DFT results

Q: What does DFT (r2SCAN) give for the (100) surface of Y3Cu4Sn4 (Immm) (ending in Y3Cu4Sn4 over Y3Cu4Sn4)?
A: The mean of the two principal surface stresses (tension positive) is 1.7 N/m.

Q: What does r2SCAN with HSE06 band edges give for substitutional Pm on the Hf site in Hf3SnO8 (P2, no. 3) (site 1c at 0.5 0.5 0) (remark: 4f levels left out)?
A: The acceptor ionization energy (-/0) is 1.03 eV and the (-/0) charge transition level below the CBM is 4.48 eV.